Compound  Space group  System  Theory  Remark  Result
Zn$_3$PdRh$_2$  P4/mmm  -  vdW-DF2  -  mean atomic volume 15.3 Å³ per atom
HgCdSTe  Pmm2  -  HSE  -  lowest q = 0 optical phonon frequency ν$_{opt}$ (minus sign if imaginary) 24.62 cm^-1
NbMg$_4$PN$_6$  Cm  -  rVV10  -  directional harmonic mean hole mass ⟨1/m$_h$*⟩⁻¹ 1.638 m_0
BaSrF2  R-3m  +3% biaxial strain in the (0001) plane  GGA-PBEsol  -  mean atomic volume 28.5 Å³ per atom
AgPt$_2$Pd$_2$Sr  Imm2  -  GGA-PBEsol  -  bulk modulus B$_0$ 140 GPa
ordered Si$_{0.25}$Ge$_{0.75}$  R3m  -  rev-vdW-DF2  -  mean atomic volume 23.0 Å³ per atom
Au$_2$RbCsO$_4$  Amm2  1 GPa  r²SCAN  -  calculated E$_g$^dir 2.276 eV
BaAu2Zn2  I4/mmm  -  r²SCAN  without LO-TO splitting  highest Γ-point phonon frequency 149 cm^-1
PbW$_4$La$_2$SiGe$_2$C$_2$  I4mm  -  MACE-MPA-0 (machine-learned potential)  -  formation energy per atom -0.25 eV per atom
Ag$_2$CaSe$_2$  P$\bar{3}$m1  -  GGA-PBEsol  without LO-TO splitting  highest Γ-point phonon frequency 189 cm^-1
GaSb3Se4Te2  R3m  -  r²SCAN+rVV10  without LO-TO splitting  highest Γ-point phonon frequency 205 cm^-1
In$_3$P$_2$As  P3m1  -  HSE  -  calculated band gap 1.02 eV
In$_3$Ni$_2$IrMg$_3$  P$\bar{6}$2m  -  r²SCAN+rVV10  -  mean atomic volume 16.8 Å³ per atom
ordered ZnSe$_{0.8}$Te$_{0.2}$  Imm2  -  PET-OMAD-S+D3(BJ) (machine-learned potential)  -  polycrystalline shear modulus in the Voigt-Reuss-Hill approximation 26.26 GPa; aggregate Young's modulus Y (VRH) 69.35 GPa; ν$_H$ 0.321; polycrystalline longitudinal elastic wave velocity v$_l$ 4.196 km/s; aggregate shear-wave velocity V$_S$ 2.156 km/s; Debye temperature from elastic wave velocities 254.1 K
W$_4$TiTa$_3$  P4/mmm  -  HSE  -  mean atomic volume 16.5 Å³ per atom
GaMg$_2$  P6$_3$/mmc  -  r²SCAN  -  c-axis resistivity scaling figure of merit (ρ$_{0λ}$) 10.13 10⁻¹⁶ Ω m²